compound & symmetry & functional & bulk modulus K [GPa] \\
\hline
CsLiHgF$_6$ & P312 & PET-MAD-S 1.6 (machine-learned potential) & 26 \\